DFT results

## SnHfO3 in R-3, No. 148, -1.5% (0001) biaxial strain
r²SCAN+rVV10 results
atomic volume: 16.6 A^3/atom

## CO2 (carbon dioxide) in C2/c, No. 15
GLLB-SC results
electron effective mass m*: 1.14 m_0

## Sc3AlN4 in R-3m, -0.5% uniaxial strain along [11-20]
revPBE results
calculated minimum vertical band gap: 1.514 eV

## Pd2InSn in P4/mmm, No. 123
PET-OMat-S (machine-learned potential) results
isotropic shear modulus μ (Hill approximation): 18.10 GPa
polycrystalline Young's modulus (Hill): 51.20 GPa
elastic modulus C11: 128.3 GPa
elastic modulus C12: 81.12 GPa
elastic modulus C13: 91.24 GPa
elastic modulus C33: 116.0 GPa